DFT results

Q: What does SevenNet-l3i5+D3(BJ) (machine-learned potential) give for CsLiTaNbO₆ (#160)?
A: The volume is 14 Å³ per atom.

Task: estimate the PBEsol result for HfVTi₂O₈ (#35).
Answer: energy of formation -3.0 eV per atom